Simulation summary

## amorphous In-Ga-O with In:Ga = 1:2, O atom (bonded to 3 In and 1 Ga; 3.81 Å from the defect) at interstitial H (charge +1; as a hydroxyl; nearest metals Ga at 2.3 Å, In at 2.4 Å, In at 2.6 Å, Ga at 2.7 Å and In at 2.9 Å)
r²SCAN results
remark: such values missed their lab check; a learned potential made the glass
nuclear quadrupole coupling constant C_Q of ¹⁷O: 1.34 MHz
EFG tensor asymmetry: 0.74

## amorphous In-Zn-O with In:Zn = 2:1, Zn atom (bonded to 3 O; to 4 O without the defect; 2.43 Å from the defect) at interstitial H (charge -1; as a hydroxyl; nearest metals Zn at 2.4 Å, Zn at 2.6 Å, In at 2.7 Å, In at 2.8 Å and In at 2.8 Å)
LAK on r2SCAN geometries results
remark: such values missed their lab check; a learned potential made the glass; it may ionize in a larger cell; metals trap two of the electrons, and in HSE06 such forms are almost never as stable as charge +1; the sign means little, as η is near 1
QCC C_Q for Zn-67: 12.5 MHz

## the gas-phase ion-pair formation e⁻ + BBr3(NHMe2) → BBr2(NHMe2)⁺ + Br⁻ + e⁻
ωB97M-V//ωB97X-D3(BJ) results
remark: not checked against measurements
thermochemical reaction threshold ΔE(0 K): 6.15 eV

## single Al adatom on the bare anatase TiO2(101) surface
HSE06//r2SCAN+rVV10 results
remark: the same calculation in r2SCAN+rVV10 missed its lab check on barriers; the adatom is metastable, as it's lower once it enters or rearranges the surface; it lies within the top layers, so is no ordinary adatom; the program warned about an electronic state
lowest hopping diffusion barrier: 0.939 eV
hopping diffusion barrier along the second easiest direction: 1.682 eV